With DD-r2SCAN, we obtain for a vacancy of O in monoclinic HfO2 in P21/c (on the O site with 4 Hf neighbours at a mean 2.20 Å, net spin 1 μB at charge -1 and 2 μB at charge -2) (remark: the spin is unsure) a mass-weighted atomic displacement between the relaxed -1 and -2 charge states of 2.33 amu^½ Å and a largest shift in atomic position between the relaxed -1 and -2 charge states of 0.17 Å. With r²SCAN, we obtain for a silicon–carbon divacancy (V_Si–V_C) in 4H-SiC (hk configuration, C(h) and Si(k) sites, total magnetic moment 0 μ_B for q = -2 and 1 μ_B for q = -3) (remark: one charge would lose its carrier to a band) a mass-weighted atomic displacement between the relaxed -2 and -3 charge states of 1.54 amu^½ Å and a largest shift in atomic position between the relaxed -2 and -3 charge states of 0.17 Å. Calculations on a Ta-on-Si substitution in β-Si3N4 in P6_3/m, hexagonal (spin-polarized, total moment 1 μB at charge state -2 and 0 μB at charge state -3) with r²SCAN yield a mass-weighted atomic displacement between the relaxed -2 and -3 charge states of 6.23 amu^½ Å and a largest shift in atomic position between the relaxed -2 and -3 charge states of 0.80 Å. With HSE06, we obtain for interstitial Ag in alpha-quartz SiO2 in P3_221, trigonal (M_tot = 1 μ_B at q = 0, M_tot = 0 μ_B at q = -1, metastable state at q = 0) (remark: one charge is never the lowest (negative U)) a mass-weighted atomic displacement between the relaxed 0 and -1 charge states of 2.42 amu^½ Å and a largest shift in atomic position between the relaxed 0 and -1 charge states of 0.17 Å. With HISS, we obtain for Zn on Si's site next to a vacancy of Si in diamond cubic Si in Fd-3m (net spin 0 μB at charge 0 and 1 μB at charge -1) (remark: it has rearranged away from the named sites) a mass-weighted atomic displacement between the relaxed 0 and -1 charge states of 11.43 amu^½ Å and a largest shift in atomic position between the relaxed 0 and -1 charge states of 1.31 Å.